TaInS$_{2}$ (space group No. 187) by DFT-PBE → density of states within about 0.2 eV of the Fermi level 0.314 states/eV per atom, mean Fermi velocity 5.076 10⁵ m/s
Mn$_{2}$CoNi$_{2}$ (space group No. 107) by AM05 (remark: doubtful) → density of states within about 0.2 eV of the Fermi level 1.390 states/eV per atom, spin polarisation near the Fermi level -7.78 %, largest spin moment on one atom 1.043 μB